{"formula": "fcc Cu symmetric tilt Σ5 (310)/[001] GB with P solute", "case": "one solute atom per 0.81 nm²", "xc": "r²SCAN", "remark": "not checked against measurements", "surface binding energy of the solute relative to a substitutional site in bulk Cu, negative for binding, at the most stable site on either fracture surface [eV]": -1.63}